Simulation summary

Q: What does r²SCAN+U give for CaMn₂F₆ in P4₂/mnm?
A: The largest atomic magnetic moment is 4.27 μ_B, the μ_0M is 0.00 T and the energy of the lowest non-ferromagnetic order relative to the ferromagnetic state is -11 meV per magnetic atom.

Task: estimate the RPBE result for a (111) slab of eta-Mo₄Co₂C (slab: large).
Answer: hydrogen adsorption energy calculated with the RPBE functional -0.71 eV

Task: estimate the r²SCAN+rVV10 result for the (100) surface of Sr4GaSb in Pnma.
Answer: specific surface energy 0.65 J/m^2

Q: What does r2SCAN give for LaGd₂Ni₉ in R3̄m?
A: The net magnetization is 1.07 Bohr magnetons per atom.

Q: What does HSE06 give for Ca₄Al₂N in I4₁/amd?
A: The theoretical energy gap is 0.00 eV.

Q: What does derived from HSE06, and from the study of doping limits (r²SCAN, against HSE06's band edges) give for CaGe(BO₃)₂ in R3̄?
A: The doping-limit window width is 3.68 eV.

Q: What does HSE06 give for LiAg3Ir4(SO4)8 in C2/m?
A: The net magnetization is 0.00 Bohr magnetons per atom.

Q: What does r²SCAN+rVV10 give for the (001) surface of Na3Mg2F7 in I4/mmm?
A: The VBM depth below vacuum is 7.97 eV.

Task: estimate the r²SCAN+rVV10 result for CsHg₂Pb₄ in Cmmm.
Answer: bulk modulus B 27 GPa

Q: What does r²SCAN+rVV10 give for Na₂AgAlP₂ in Ibam?
A: The formation energy is -0.54 eV per atom.

Q: What does r2SCAN give for Fe₂Co₅ in C2/m?
A: The transport spin polarization (negative if minority spins dominate) is 67 %, the smallest unscreened plasma frequency for any polarisation direction is 6.97 eV, the largest principal value of the plasma frequency tensor is 7.24 eV, the ρλ is 7.3 10⁻¹⁶ Ω m², the ρλ along the best axis is 6.4 10⁻¹⁶ Ω m² and the product of bulk resistivity and mean free path along the least favourable axis is 8.7 10⁻¹⁶ Ω m².

Task: estimate the G₀W₀@r²SCAN result for KAlTe₂ in C2/c.
Answer: theoretical fundamental band gap from G₀W₀ 3.68 eV

Task: estimate the r2SCAN result for InVO4 in Cmcm.
Answer: self-trapping energy E_ST of a hole 0.33 eV and ε_STH − ε_VBM 1.23 eV

Q: What does r2SCAN give for a (061) slab of Mn₃Al₂B₂ in Cmmm?
A: The specific surface energy is 1.70 J/m^2.

Q: What does the study of doping limits (r²SCAN, against HSE06's band edges) give for BiScO₄ in Cmmm?
A: The p-type pinning level E_pin − E_VBM is 1.32 eV and the CBM energy minus n-type Fermi-level pinning energy is -0.54 eV.

Q: What does HSE06 give for Ba₂Sn₃S₈ in C2/m?
A: The average volume per atom is 27.6 Å³ per atom.

Q: What does r2SCAN give for Zr2Ti2N3 in C2/m?
A: The formation energy is -1.77 eV per atom.

Task: estimate the the study of adsorption in HSE06 (starting from r²SCAN+rVV10's structures) result for a (101̄2) slab of Rb₃TlAu₆Se₅ in P6̄2c (slab: large).
Answer: ΔE_ads(CO) at the HSE06 level -0.10 eV

Task: estimate the r2SCAN result for Ca₅Co₃Si₄O₁₆ in P1̄.
Answer: largest atomic magnetic moment 2.59 μ_B, μ_0M 0.00 T and energy of the lowest non-ferromagnetic order relative to the ferromagnetic state -2 meV per magnetic atom

Task: estimate the r2SCAN result for Zr₂Ni₃Ga₅ in Ibam.
Answer: theoretical energy gap 0.00 eV

Q: What does an optimally tuned hybrid (PBE-based, with a spin-orbit correction) give for CaGeSe₂ in Pm?
A: The theoretical difference between the minimum direct gap and the fundamental gap with the optimally tuned hybrid functional is 0.00 eV.

Q: What does r²SCAN+rVV10 give for the (010) surface of Ca4N2S in Pnma (atoms: as cut)?
A: The depth of the valence band maximum below the vacuum level in semilocal DFT is 4.02 eV and the electron affinity (semilocal DFT) is 1.61 eV.

Q: What does RPBE give for a (112̄1) slab of TmMgIn in P6̄2m?
A: The hydrogen adsorption energy calculated with the RPBE functional is -0.80 eV.

Task: estimate the the study of adsorption in HSE06+D4 (starting from r²SCAN's structures) result for a (100) slab of LuZr₅Ge₄ in P4/m.
Answer: CO adsorption energy (HSE06+D4) -3.10 eV

Q: What does r2SCAN give for Mg2Hg2CdSe5 in I-4m2?
A: The ε_∞ (r2SCAN) is 6.86.

Q: What does r2SCAN give for a (112) slab of Ta₂Ni₃Ru₃ in Pmmm?
A: The adsorption energy of intact H₂S (r²SCAN) is -1.40 eV.

Q: What does r²SCAN+rVV10 give for Gd4C2I5 in C2/m (remark: the magnetic order is undecided)?
A: The net magnetization is 0.00 Bohr magnetons per atom.

Task: estimate the r2SCAN result for Tl₃AsSe₃ in R3m.
Answer: formation energy -0.38 eV per atom

Q: What does r2SCAN give for a (110) slab of Heusler MgNi₂In in Fm3̄m (spin polarization neglected)?
A: The work function φ is 4.30 eV.

Q: What does r²SCAN+U give for Zn₃Ni₂Mn₄O₁₂ in C2/c?
A: The D_calc is 5.54 g/cm³ and the energy relative to competing phases is 12 meV/atom.

Task: estimate the r2SCAN result for Sr₃Si₂ in P4₃2₁2.
Answer: bulk modulus B 39 GPa

Q: What does HSE06 give for CuGeAsS in Pmn2₁?
A: The theoretical energy gap is 0.42 eV.